Simulation summary

Compound  System  Functional  Remark  EB(O 1s) − ⟨EB(O 1s, defect-free film)⟩ [eV]
amorphous InGaZnO4 (cooled at 3 K/ps)  O atom (neighbours Zn at 1.90 Å (which has 5 O), Zn at 2.00 Å (4 O), In at 2.13 Å (5 O); 2.42 Å from the defect) at an O vacancy holding one H (charge -1; as H on metal; the missing O was bonded to 2 Ga and 1 Zn; nearest metals Zn at 1.4 Å, Ga at 1.4 Å, Ga at 2.0 Å, Zn at 3.4 Å and Zn at 3.7 Å)  HSE06 ΔSCF on r2SCAN geometries  not checked against measurements; a learned potential made the glass; it may ionize in a larger cell; metals trap two of the electrons, and in HSE06 such forms are almost never as stable as charge +1; without the cell's charged background, about 0.2 eV higher per unit of positive charge  -1.24